{"compound": "SiO2(101) (α-cristobalite, 4.9 single silanols/nm²)", "system": "reaction O-SiF3* + H2O → O-SiF2(OH)* + HF (co-reactant's ligand exchange; following O-H* + SiF4 → O-SiF3* + HF; the grafted Si is bonded to one O of the surface), in-plane supercell area of 1.63 nm²", "method": "r²SCAN+rVV10", "TS bond length of the new Si-O bond [angstrom]": 1.68, "TS bond length of the new H-O bond [angstrom]": 1.11, "TS bond length of the new H-F bond [angstrom]": 1.24, "interatomic O-H distance at the TS for the shorter of two bonds that break [angstrom]": 1.13, "transition-state O-H bond length, longer of the two bonds broken [angstrom]": 1.32, "saddle-point distance R(Si···F) of the bond broken in the reaction [angstrom]": 2.00}